Task: estimate the r2SCAN+U, with PBEsol+U's ε∞ result for Be19CrO20 [P-4m2, no. 115].
Answer: static permittivity 7